DFT results

1. WMo2S6 [Cm]: PBE+D3(BJ) a 5.464 Å, unit-cell parameter b 9.464 Å, lattice parameter c 6.268 Å, volumetric mass density 6.083 g/cm^3, avg. NN distance rNN 2.401 Å, conventional unit cell angle β 106.9 deg
2. HfZrCN [R3m], Na substituting for Hf, 1 in 7: DFT (PBEsol) a 3.250 Å, lattice parameter c 15.89 Å, avg. dopant–NN distance (6 neighbors) 2.395 Å, volumetric strain based on volume per atom 0.590 %
3. LaCoNi4 [Cmmm]: DFT (PBEsol) (remark: doubtful: the cell and its end members may not have kept one structure) ΔE_mix vs. P6/mmm LaNi5 and P6/mmm LaCo5 12.55 meV atom⁻¹
4. m-HfO2 (010) surface, 10.3 Å thick film: optB88-vdW ionization energy 3.77 eV
5. Ti3HfCN3 [R3m], point defect Bi_{Hf}, 1 in every 4 substituted: DFT (PBEsol) energy of substitution 8.14 eV
6. Zr4CN3 [R-3m], point defect Sc_{Zr} (next to 3 C and 3 N), 1 in every 16 substituted: DFT (PBE) energy of substitution -0.10 eV
7. BaNi2PAs [I4mm]: DFT (PBEsol) frequency of the lowest Γ-point optical mode (negative values denote imaginary frequencies) 72.84 1/cm
8. wolframite InTaO4 (001) surface, 5.2 Å thick film: r2SCAN meta-GGA avg. NN distance rNN 1.910 Å, slab thickness d between the centres of the outermost atoms 4.286 Å, minimum interatomic distance 1.818 Å
9. CoNiP2 [Pmma]: DFT (PBEsol) DOS near EF (about ±0.4 eV) 0.543 states/eV per atom
10. InSc2N3 [Immm]: DFT-LDA formation enthalpy -1.57 eV atom⁻¹
11. HfSn2STe2Se3, two-dimensional crystal: DFT (PBE) computed band gap 0.00 eV
12. TiSn2S6 [C2/m]: PET-OMAD-S+D3(BJ) (machine-learned potential) formation enthalpy -0.83 eV atom⁻¹